zirconium indium carbide (Zr$_2$InC) (space group No. 166) was studied in MACE-MPA-0 (machine-learned potential), where its mean atomic volume equals 18.4 Å3/atom.
Within optB88-vdW, intermetallic Ti$_2$VCu (space group No. 131) is found to have a mean atomic volume of 14.5 Å3/atom.